Simulation summary

hydrogen transfer from cyclo[C(CH3)CH2CH2CH2CH]* to the Al-terminated D0_23-ZrAl3(110) surface, giving cyclo[C(CH3)CH2CH2CHCH]* + H* / harmonic transition-state theory on r2SCAN+rVV10//rev-vdW-DF2 (remark: the same calculation in rev-vdW-DF2 missed its lab check on barriers) / log10 k_fwd (s⁻¹) at 200 °C 3.5 / log10 k_fwd (s⁻¹) at 300 °C 5.2 / log10 k_fwd (s⁻¹) at 400 °C 6.4 / log10 of the reverse reaction rate per site in s⁻¹ at unit coverages and 300 °C 3.6 / base-10 logarithm of the reactive sticking coefficient at 300 °C -5.6
HF2⁻ attack on a Ge(OGeH3)2(OH)-OGeH3 cluster representing GeO2 with Ge–O bond rupture in aqueous medium, 1 M etchant, 3 more waters treated explicitly, associative channel / LC-ωPBE-D3(BJ)/SMD//B3LYP-D4 (remark: this method missed its lab check) / G_rel of the reactant complex (RC) at 25 °C, with the infinitely separated reactants set to zero 19.9 kJ mol⁻¹ / Gibbs free energy of the first transition state (Ge-F bond formation) relative to the separated reactants at 25 °C 44.6 kJ mol⁻¹ / G(first intermediate, adduct) − G(separated reactants) at 25 °C 25.8 kJ mol⁻¹ / Gibbs free energy of the second intermediate (adduct) relative to the separated reactants at 25 °C 26.0 kJ mol⁻¹ / Gibbs energy ΔG of the post-reactive complex relative to the reactants at infinite separation (25 °C) 7.6 kJ mol⁻¹
interstitial Si near the interface of HfO2/SiO2 on Si(001), 2.6 Å into the amorphous SiO2 from interface 1, the upper (001) face of Si against SiO2, bonded to 2 O at charge +2, bonded to 1 O + 2 Si at charge -2 / HSE (remark: one site in one model; one charge is only metastable; its depth differs with its charge; this method missed its lab check; includes rebonding) / defect level for the vertical transition from charge +2 to +1, measured from the silicon valence band edge 0.35 eV / relaxation energy after the vertical transition from charge +2 to +1 0.82 eV / ΔQ = (Σ m_i ΔR_i²)^½ between charge states +2 and +1 17.2 amu^½ Å
gas-phase ligand exchange Ti(N(CH3)2)3Cp + AlCl3 → Ti(N(CH3)2)2CpCl + Al(N(CH3)2)Cl2 / ωB97X-D3(BJ) / Ti-Cl bond length in the first product (bond formed by the reaction) 2.29 Å / Mayer's bond order for the new titanium-chlorine bond in the first-listed product 1.06 / net atomic charge of Ti in the first product by Hirshfeld partitioning 0.39 e / Al-N bond length in the second product (bond formed by the reaction) 1.75 Å / Mayer bond order (MBO) of the newly formed Al–N bond in the second product 1.25 / Al Hirshfeld charge (product 2) 0.55 e
a shorted capacitor of wurtzite Ga0.67Sc0.33N (0001) between CoAl(110) electrodes, 8 cation planes thick, ordered alloy with zigzag chains of the rarer cation, CsCl-type CoAl strained to fit the film, abrupt single-domain model, planes counted from the interface that the polarization points away from / r2SCAN+rVV10 (remark: not checked against measurements; the electrode is strained by up to 6.6%) / Fermi-level density of states of cation layer 1 0.039 per eV per cation / Fermi-level density of states of cation layer 2 0.0038 per eV per cation / Fermi-level density of states of cation layer 3 0.00053 per eV per cation / Fermi-level density of states of cation layer 4 0.00010 per eV per cation / Fermi-level density of states of cation layer 5 0.00019 per eV per cation / Fermi-level density of states of cation layer 6 0.0014 per eV per cation
a-InGaZnO4 obtained at a quenching rate of 270 K ps⁻¹, Zn atom (bonded to 4 O; to 5 O without the defect; 1.73 Å from the defect) at an O vacancy with one H 4.0 Å away (charge -1; as H on metal; the missing O was bonded to 2 In and 1 Ga; the metals nearest to the vacant site are Zn at 1.7 Å, In at 2.0 Å, In at 2.5 Å, Zn at 3.0 Å and Ga at 3.5 Å) / HSE06 on r2SCAN geometries (remark: such values missed their lab check; a learned potential made the glass; it may ionize in a larger cell; metals trap two of the electrons, and in HSE06 such forms are almost never as stable as charge +1) / ⁶⁷Zn NMR quadrupolar coupling parameter C_Q -21.5 MHz
amorphous In-Ga-Zn oxide (In:Ga:Zn = 1:2:1), O atom (of a hydroxyl; neighbours Ga at 1.88 Å (which has 4 O), Ga at 2.04 Å (3 O); H at 0.972 Å; 0.97 Å from the defect) at interstitial H (charge -1; as a hydroxyl; nearest metals Ga at 2.4 Å, Ga at 2.5 Å, In at 3.1 Å, Ga at 3.3 Å and Ga at 3.3 Å) / HSE06 on r2SCAN geometries (remark: such values missed their lab check; a learned potential made the glass; metals trap two of the electrons, and in HSE06 such forms are almost never as stable as charge +1; includes a lasting rearrangement of the glass) / NQCC C_Q for ¹⁷O -6.15 MHz / asymmetry parameter η of the electric field gradient tensor 0.87
ceria (CeO2), Ti interstitial (Ti_i) / r2SCAN with HSE06 band edges (remark: a lower state may be missing; a further charge may be stable) / minimum stable charge state 1 e
aluminum phosphide (F-43m, No. 216), brittle cleavage parallel to the (111) crystallographic plane, cleaved between atomic layers 2.37 Å apart, one surface Al-terminated and the other P-terminated / r²SCAN / normal traction T_n at rigid opening δ = 0.15 Å 11.7 GPa / normal traction T_n at rigid opening δ = 0.3 Å 18.0 GPa / normal traction T_n at rigid opening δ = 0.45 Å 20.9 GPa / normal traction T_n at rigid opening δ = 0.6 Å 21.9 GPa / normal traction T_n at rigid opening δ = 0.64 Å 21.9 GPa / normal traction T_n at rigid opening δ = 0.8 Å 21.4 GPa
α-cristobalite SiO2(101) surface with 4.9 single silanol groups/nm², reaction O-Si(NMe2)3* + NH3 → O-Si(NH2)(NMe2)2* + HNMe2 (co-reactant's ligand exchange; following O-H* + Si(NMe2)4 → O-Si(NMe2)3* + HNMe2; the grafted Si is bonded to one O of the surface), in-plane supercell area of 1.63 nm² / transition-state theory on HSE06-D3(BJ)//r2SCAN+rVV10 (remark: r2SCAN+rVV10 missed its lab check on barriers; a higher saddle may lie on the way) / log_10 k(300 °C) for barrier crossing by the adsorbed reactant (k in s⁻¹) -3.9 / log_10 k(400 °C) for barrier crossing by the adsorbed reactant (k in s⁻¹) -1.8
pentatungsten trisilicide (I4/mcm, No. 140), W5Si3 prototype, fully relaxed shear in the (010)[001] slip system / r²SCAN (remark: this method missed its lab check) / theoretical shear strength at the first true-stress peak 18.2 GPa / τ_ideal/G 0.158
clean β-Si3N4(0001) slab, F atom (bonded to C; one of 2 alike) of intact adsorbed CHF3, θ = 0.67 nm⁻² / r2SCAN on r2SCAN+rVV10 geometries (remark: the surface is metastable, as it has a lower form; at best metastable, as a reacted form is lower) / net Bader charge of the fluorine atom in the ground state -0.66 e
gaseous In(allyl)2, name: bis(allyl)indium / G0W0@ωB97X-D3(BJ)//ωB97X-D3(BJ) (remark: not checked against measurements) / binding energy of occupied level 1 counted down from the HOMO, degenerate levels counted once 6.8 eV / binding energy of occupied level 2 counted down from the HOMO, degenerate levels counted once 7.8 eV / binding energy of occupied level 3 counted down from the HOMO, degenerate levels counted once 8.3 eV / binding energy of occupied level 4 counted down from the HOMO, degenerate levels counted once 9.1 eV / binding energy of occupied level 5 counted down from the HOMO, degenerate levels counted once 9.6 eV / binding energy of occupied level 6 counted down from the HOMO, degenerate levels counted once 10.9 eV
Ga vacancy near the interface of SiO2 on the polar faces of GaN, 0.6 Å into the GaN from interface 1 (Ga-face (0001) GaN against SiO2), site bonded to 3 N + 1 O / HSE (remark: one site in one model; a nearby site is lower; a lower state of another sort isn't counted; includes a wider rearrangement of the stack; this method missed its lab check) / thermodynamic charge transition level ε(-2/-3) referenced to the GaN valence band maximum 2.92 eV / trap depth below the GaN conduction band edge, -2/-3 transition 0.29 eV / ε(-2/-3) − E_VBM, a-SiO2 3.95 eV / depth of the (-2/-3) defect level below the conduction band edge of amorphous SiO2 3.52 eV
(111) face of bare aluminum, ordered monolayer of the phosphonic acid C4H11O3P (R-PO(OH)2 → RPO3* + H2, R = butyl), 2-molecule cell, 4.15 molecules/nm² / BEEF-vdW on rev-vdW-DF2 geometries (remark: this kind of calculation missed its lab check; such changes were mostly too negative; a thicker slab binds a little more weakly) / coating-induced work function change -1.02 eV
bulk Ni (Fm-3m), etch reaction Ni(s) + 2 HCl(g) + TMEDA(g) → NiCl2(TMEDA)(g) + H2(g) (TMEDA = tetramethylethylenediamine) / rev-vdW-DF2//r2SCAN+rVV10 (remark: only r2SCAN+rVV10 has a lab check's verdict) / overall reaction energy per atom removed -0.54 eV
bond-breaking step Al(C2H5)3I* → Al(C2H5)2I* + C2H5* on the Al/Cu-terminated (101) slab of θ-CuAl2 / harmonic transition-state theory on rev-vdW-DF2 (remark: this method missed its lab check on barriers; a bond is so stretched that an adsorbate may be little more than its pieces; the surface itself rearranges; the barrier may be too low, as DFT didn't follow the whole path) / log10 of the reverse reaction rate per site in s⁻¹ at unit coverages and 300 °C -0.4
(111) face of bare platinum, ordered monolayer of the phosphonic acid C12H11O3P (R-PO(OH)2 → RPO3H* + ½ H2, R = biphenyl-4-yl), 1-molecule cell, 3.75 molecules/nm² / r2SCAN+rVV10 on rev-vdW-DF2 geometries (remark: not checked against measurements) / reaction energy per molecule relative to the uncoated surface and gas-phase molecules (negative = favorable) -1.70 eV / substrate work function before coating 5.85 eV
aqueous-phase Si–H bond breaking induced by the OH⁻ ion in the Si native-oxide model cluster Si(OSiH3)3–H, 1 M etchant, 3 more waters treated explicitly, associative channel / LC-ωPBE-D3(BJ)/SMD//B3LYP-D4 (remark: this method missed its lab check; in ωB97M-V/SMD it lies below a neighboring minimum, so is no barrier from that side) / Gibbs free energy change at 25 °C from the isolated reactants to the third transition state (transfer of hydrogen) 21.5 kJ mol⁻¹
F-covered AlN(0001) (3 F per 4 topmost Al), surface Al atom (bonded to F and 3 N; 1.7 Å below the adsorbate-free surface's top heavy atom) beside reacted SiH2Cl2 (split into ClH2Si (on Al and F) and Cl (on Al)), θ = 1.00 nm⁻² / r2SCAN ΔSCF on r2SCAN+rVV10 geometries (remark: its lab check passed, but had no case like this; the slab has an unscreened polarization field; the slab's own field lowers the top's lines by roughly 0.55 eV against the substrate's; other products may be lower) / Al 2p3/2 chemical shift referenced to the substrate's own Al 2p3/2 line -0.31 eV / initial-state contribution to the substrate-referenced aluminum 2p3/2 binding-energy shift -0.73 eV
gaseous MgCl(SH), name: chloro(sulfanyl)magnesium / binary-encounter-Bethe (BEB) theory on G0W0 levels//ωB97X-D3(BJ) (remark: not checked against measurements) / total electron impact ionisation cross-section at 70 eV 10.5 Å² / total electron impact ionisation cross-section at 100 eV 9.74 Å² / total electron impact ionisation cross-section at 200 eV 7.18 Å² / total electron impact ionisation cross-section at 500 eV 3.97 Å² / total electron impact ionisation cross-section at 1000 eV 2.35 Å²
(111)-oriented germanium in which every top surface atom carries one H atom, etch step (*Ge)Ge(OH)3 + HF(g) → *GeH + GeF(OH)3(g) (HF breaking the last Ge-Ge back bond; once the site has reacted with 2 H2O), simulation cell of 1.25 nm² / r2SCAN+rVV10 (remark: may include the relief of strain in an etched pit) / change in supercell dipole along the outward surface normal, from the pre-reaction surface to the post-reaction surface free of gaseous products 0.00 e Å
(111) face of bare iridium, ordered monolayer of the alkyne C6H10 (R-C≡CH → RCC* + ½ H2, R = butyl), 1-molecule cell, 3.93 molecules/nm² / BEEF-vdW on rev-vdW-DF2 geometries (remark: not checked against measurements; a thicker slab probably binds a little more strongly) / reaction energy per molecule relative to the uncoated surface and gas-phase molecules (negative = favorable) -1.43 eV
aqueous Si-O scission with H3PO4 as the etching species (Si(OH)3-OSi(OH)2F cluster for SiO2), extra explicit waters: 3, etchant: 1 M, mechanism: associative, path: alternative to the lowest found / ωB97M-V/C-PCM//B3LYP-D4 (remark: this method missed its lab check) / Gibbs free energy of activation ΔG‡ at 25 °C for the greatest climb from the reactants or any previously reached minimum 88.4 kJ mol⁻¹
amorphous In-Zn-O with In:Zn = 1:2, O atom (neighbours Zn at 1.93 Å (which has 4 O), Zn at 1.94 Å (4 O), Zn at 1.99 Å (4 O), Zn at 2.00 Å (4 O)), pristine structure from quench run 6, 1 eV line broadening, absolute energy scale set by the measured peak of ZnO / LAK with a full core hole on r2SCAN geometries (remark: not checked against measurements; a learned potential made the glass) / oxygen K-edge photoabsorption cross section at peak 1 of 2 0.96 Mb / O K-edge XAS peak cross-section (peak 2 of 2) 1.06 Mb
amorphous 1:1:4 indium-gallium-zinc oxide, Ga atom (with a share of the trapped electrons; neighbours O at 1.86, 1.88 and 2.05 Å; nearest metal Zn at 2.41 Å; 2.38 Å from the defect) at an O vacancy holding one H (charge -1; as H on metal; the missing O was bonded to 2 Ga and 2 Zn; nearest metals Zn at 1.3 Å, Ga at 1.9 Å, Ga at 2.4 Å, Zn at 2.5 Å and Zn at 2.9 Å) / r²SCAN (remark: such values missed their lab check; a learned potential made the glass; metals trap two of the electrons, and in HSE06 such forms are almost never as stable as charge +1) / ⁷¹Ga quadrupolar coupling constant C_Q -29.6 MHz / asymmetry parameter η of the electric field gradient tensor 0.72
amorphous 2:1:3 indium-gallium-zinc oxide, Zn atom (bonded to 4 O; to 5 O without the defect; 3.64 Å from the defect) at interstitial H (charge -1; as H on metal; nearest metals Zn at 1.7 Å, Zn at 1.8 Å, Zn at 1.9 Å, Ga at 3.5 Å and In at 3.5 Å) / HSE06 on r2SCAN geometries (remark: such values missed their lab check; a learned potential made the glass; usually not the lowest form at this charge; includes a lasting rearrangement of the glass) / ⁶⁷Zn NMR quadrupolar coupling parameter C_Q -22.7 MHz
amorphous In-Zn oxide (In:Zn = 1:1), O atom (bonded to 3 In and 1 Zn at 2.00 to 2.31 Å), defect-free, quenched sample 6 / LAK on r2SCAN geometries (remark: such values missed their lab check; a learned potential made the glass; the sign means little, as η is near 1) / NQCC C_Q for ¹⁷O 2.78 MHz
clean (0001) surface of ruthenium, band of the rock of CH3 bonded to N (the lower in wavenumber of 2 such; one mode per cell) at the reacting site after the step NMe2* → MeN=CH2* + H* (earlier: NMe2 is adsorbed alone), in-plane cell area of 1.0 nm² / r2SCAN+rVV10 (remark: not checked against measurements; the product may have lower forms) / infrared band strength per cell for out-of-plane polarisation 0.0 km/mol
substitutional N on an O site near the amorphous Al2O3/amorphous InGaZn4O7 interface, site in the amorphous InGaZn4O7 film, 6.4 Å off interface 1, bonds to 1 gallium, 1 indium and 2 zinc / HISS (remark: one site in one model; a metastable level in HSE06; a nearby site is lower; a lower state of another sort isn't counted; includes a wider rearrangement of the stack; not converged with the cell's size; the same calculation in HSE06 missed its lab check) / ε(+5/+4) − E_VBM, a-InGaZn4O7 1.97 eV / ε(+5/+3) − E_VBM, a-InGaZn4O7 1.81 eV
reaction of adsorbed Mo(OH)Cl4 with adsorbed H to form adsorbed MoCl4 and adsorbed H2O on the Si-terminated (110) facet of Mo5Si3 / r2SCAN+rVV10//rev-vdW-DF2 (remark: the same calculation in rev-vdW-DF2 missed its lab check; the barrier may be far too high, as the path may not begin at the reactant's lowest pose; only an estimate, as no saddle converged; further bonds break past the saddle) / E_act vs. separately adsorbed reactants 2.12 eV
amorphous In-Zn oxide (In:Zn = 1:5), In atom (bonded to 6 O at 2.13 to 2.33 Å), defect-free, quenched sample 6 / LAK on r2SCAN geometries (remark: such values missed their lab check, which had only other elements; a learned potential made the glass) / ¹¹⁵In quadrupolar coupling constant C_Q -164 MHz